Calculated properties

compound	functional	remark	Ir-F bond length in the transition state (breaking bond) [Å]	F-Al bond length in the transition state (forming bond) [Å]	rigid-slab imaginary frequency at the first-order saddle point, given as a positive number [cm-1]	total net Bader charge of the adsorbed species in the TS geometry [e]	ZPE(TS) − ZPE(reactant state) [eV]
IrF6(a) + AlH3(a) → IrF5(a) + AlH3F(a) on an Ir(111) surface	rev-vdW-DF2	the barrier may be far too high, as the path may not begin at the reactant's lowest pose	2.56	3.44	115	-0.43	-0.05